Computed values

Crystal & Space group & Functional & Result \\
\hline
Li₂CaBr₄ & No. 12 & r²SCAN+rVV10 shifted to the HSE06 gap & n at 589 nm along the indicatrix axis 26° from the crystallographic c axis 1.75; refractive index for 589 nm light polarised at an angle of 11° to the a-axis 1.76; refractive index for 589 nm light polarised parallel to the b-axis 1.77 \\
Rb2K2HgP2 & R-3m & r²SCAN+rVV10 & formation energy relative to the convex hull 2 meV/atom; cohesive energy 2.09 eV/atom; volumetric mass density 3.27 g/cm^3; energy of formation including the spin-orbit interaction -0.482 eV/atom \\
RbInBr₃ & No. 147 & r²SCAN+rVV10 & mean atoms-in-molecules (AIM) charge on Rb 0.86 e; mean atoms-in-molecules (AIM) charge on In 1.07 e; mean atoms-in-molecules (AIM) charge on Br -0.64 e \\
Cs₄SrSn₃Se₉ & No. 146 & r²SCAN+rVV10 & effective mass of holes in the a–b plane 7.8 m₀; c-axis hole effective mass 3.8 m₀ \\